{"compound": "beta-Si3N4", "space_group": "P63/m", "system": "C on N's site next to P on Si's site, charge +1, Cs symmetry, atom: the defect's C, with 1 P and 2 Si as neighbours", "method": "r2SCAN meta-GGA", "on-site IFC along the stiffest principal axis (rest of the lattice fixed) [eV/Å²]": 36.6, "second-largest eigenvalue of the single-atom Hessian (all other atoms frozen) [eV/Å²]": 33.1, "lowest eigenvalue of the single-atom Hessian (all other atoms frozen) [eV/Å²]": 8.75}
{"compound": "amorphous InGaZnO4 cooled from the melt at 270 K/ps", "system": "H atom (of a hydroxyl; nearest O at 0.975 and 2.08 Å; its O has Zn at 2.00 Å (which has 5 O), Ga at 2.05 Å (6 O), In at 2.25 Å (6 O)) at interstitial H (charge -1; as a hydroxyl; nearest metals Zn at 2.5 Å, Ga at 2.8 Å, In at 2.9 Å, Zn at 3.0 Å and Ga at 3.1 Å)", "method": "LAK on r²SCAN geometries", "remark": "such values missed their lab check, which had only other elements; a learned potential made the glass; metals trap two of the electrons, and in HSE06 such forms are almost never as stable as charge +1; includes a lasting rearrangement of the glass", "electric quadrupole coupling constant C_Q of the ²H nucleus [MHz]": 0.267, "η (EFG)": 0.00}
{"compound": "4H-SiC", "space_group": "P63mc", "system": "Cr on Si's site, 4H polytype, charge 0, spin 1, on the quasi-cubic site of Si, about C3v symmetry, nucleus: Cr with 4 C at 1.94 to 1.97 Å, part of the defect and with the most spin", "method": "HSE06 hybrid DFT", "remark": "not checked against measurements", "eQV_zz/h at the ⁵³Cr nucleus [MHz]": -2.71, "quadrupole asymmetry parameter": 0.00}
{"compound": "O⁻ + TeCl2⁺ ion-pair channel of gas-phase TeOCl2 under electron impact", "method": "PBE0-D3(BJ)//ωB97X-D3(BJ)", "remark": "not checked against measurements", "0 K thermochemical threshold energy [eV]": 10.97}
{"compound": "wurtzite GaN with Mg on 18.8% of the cation sites and compensating vacancies on 6.25% of the N sites", "system": "stress-free, one quasi-random Ga39Mg9N45 cell", "method": "r²SCAN+rVV10", "remark": "this method missed its lab check", "ion-clamped dielectric constant perpendicular to c": 5.78, "ε_∞ parallel to c": 5.88}
{"compound": "GaN in the flat-layer P6_3/mmc-type hexagonal structure (planarity imposed), with Zn on 4.17% and Nb on 2.08% of cation sites", "system": "stress-free, one quasi-random Ga45Zn2NbN48 cell", "method": "r²SCAN+rVV10", "effective CN of Ga": 3.5, "average bond distance of Ga to its bonded neighbors [angstrom]": 1.936, "effective CN of Zn": 3.2, "average bond distance of Zn to its bonded neighbors [angstrom]": 1.979, "effective CN of Nb": 3.9, "average bond distance of Nb to its bonded neighbors [angstrom]": 1.965}
{"compound": "Si vacancy (V_Si) near the interface of SiO2 with the polar basal faces of 4H-SiC", "system": "5.8 Å into the 4H-SiC from interface 1, the Si face, (0001), of 4H-SiC against SiO2, at a site bonded to 4 C", "method": "HISS", "remark": "one site in one model; a metastable level in HSE06; the defect moves or rebonds away from this site; the same calculation in HSE06 missed its lab check", "trap energy E_T − E_V for the 0/-1 transition, with E_V of 4H-SiC [eV]": 2.65}
{"compound": "single Cu adatom on one pseudomorphic layer of Nb grown on W(110)", "method": "r²SCAN+rVV10", "remark": "the added element's arrangement is assumed", "shortest distance to an Nb atom at the transition state of the lowest-barrier hop [angstrom]": 2.54, "elevation above the unadsorbed surface's outermost atom at the activated state of the easiest hop [angstrom]": 2.09, "net Bader charge at the saddle point of the lowest-energy hopping path [e]": -0.42, "size of the adatom's Hirshfeld spin moment at the activated state of the easiest hop [Bohr magnetons]": 0.00}
{"compound": "(101)-oriented α-cristobalite SiO2 with 4.9 single surface silanol groups per square nanometer", "system": "etch step (*O)2(*S)SiF + H2O(g) → (*O)2SiF(OH) + *SH (H2O breaking the Si-S back bond; S in place of one of the site's O neighbours), 1.63 nm² cell", "method": "HSE06-D3(BJ)//r²SCAN+rVV10 with a ωB97M-V cluster correction", "remark": "r2SCAN+rVV10 missed its lab check on barriers", "activation energy from the adsorbed state [eV]": 1.83, "E_TS (relative to separated reactants) [eV]": 1.23, "energy barrier for the reverse reaction [eV]": 0.93}
{"compound": "the reaction Ru(cyclo[CH2CHCHCHCHCH])(cymene)* → Ru(cymene)* + cyclo[CH2CHCHCHCHCH]* on Ru(10-15)", "system": "cymene: p-cymene", "method": "harmonic transition-state theory on rev-vdW-DF2", "remark": "this method missed its lab check on barriers", "200 °C forward rate constant, log10(k/s⁻¹)": 8.8, "300 °C forward rate constant, log10(k/s⁻¹)": 9.5, "400 °C forward rate constant, log10(k/s⁻¹)": 10.1, "log10 of the reverse rate coefficient in s⁻¹ per surface site at 300 °C, for unit coverages of the reacting species": 4.1}
{"compound": "amorphous In-Ga-Zn-O (In:Ga:Zn = 2:2:1)", "system": "O atom (neighbours In at 2.11 Å (which has 6 O), In at 2.16 Å (6 O), In at 2.27 Å (6 O), In at 2.39 Å (6 O)), defect-free, quenched sample 3, 1 eV broadening, energy scale calibrated to ZnO's measured peak", "method": "r²SCAN with a full core hole", "remark": "such values missed their lab check; a learned potential made the glass", "rising-edge energy at 0.25 Mb in the O K-edge absorption spectrum [eV]": 531.38, "normalized first moment of the O K-edge XAS spectrum over 528–548 eV [eV]": 538.34, "E_peak (O K-edge XAS, peak 1 of 3) [eV]": 532.7, "E_peak (O K-edge XAS, 2nd of 3 peaks) [eV]": 538.3, "energy of the 3rd of 3 absorption maxima at the oxygen K edge [eV]": 544.0}
{"compound": "gas-phase dissociative electron attachment e⁻ + InBr3(NHMe2) → InBr3⁻ + HNMe2", "method": "PBE0-D3(BJ)//ωB97X-D3(BJ)", "remark": "not checked against measurements", "0 K thermochemical threshold energy [eV]": -1.05}